vdW-DF-cx gives ordered Hf0.25Ti0.25Zr0.5O2 (P-42m) (remark: doubtful) a hole mass (harmonic mean over directions) of 2.323 m_e.

HSE06+D3(BJ) predicts that Zn5S3Se2 (R3m) has a calculated widest gap near the Fermi level of 2.639 eV and a calculated gap between filled and empty levels of 2.639 eV.

PBE predicts that Cu4Pt (001) (Immm) (19.7 Å thick film) has a work function of 4.39 eV.

PBE gives C3Hf4N (Pm-3m) a volume of 12.4 Å³/atom.

LDA predicts that a 2D sheet of Ga3SeTe2 has an ionization energy of 5.24 eV.

PBE gives a film with its surfaces parallel to the (10-10) planes of AlCu (parent-cubic {211} orientation, with a thickness of about 7 Å) a density of states within about 0.2 eV of the Fermi level of 0.286 states/eV per atom.

rigid-ion Morse (force field) gives ordered Zr0.5Ti0.5O2 (100) (Pmn21) (7.9 Å thick film) a surface energy of 0.90 J/m2.

PBEsol predicts that GeSiTaTi (100) (Pmmn) (5.4 Å thick film) (remark: doubtful: it includes the strain energy of another functional's geometry) has a surface energy of 2.18 J/m2.

r2SCAN gives a (010) film of TiSi (about 8 Å thick) a work function of 3.56 eV.

PBE gives neutral interstitial nitrogen in niobium indium carbide MAX phase (calculated in a cell of 32 atoms) a largest shift of a host atom of 0.203 Å.

PBE predicts that AlGaO3 (11-20) (R3c) (9.8 Å thick film) has an electron affinity of 4.88 eV.

PBEsol predicts that the (001) surface of anatase-type ZrO2 (I41/amd) (13.3 Å film) has an ionization energy of 5.97 eV.